With r²SCAN, we obtain for monoclinic Pt5Au [No. 12] a computed band gap Eg of 0.00 eV.

With r²SCAN, we obtain for tetragonal Ca2Pt7CuP3 [No. 119] a reflectivity for light of wavelength 450 nm of 48 %, a reflectivity for light of wavelength 550 nm of 55 %, a reflectivity for light of wavelength 633 nm of 60 % and a reflectivity for light of wavelength 650 nm of 60 %.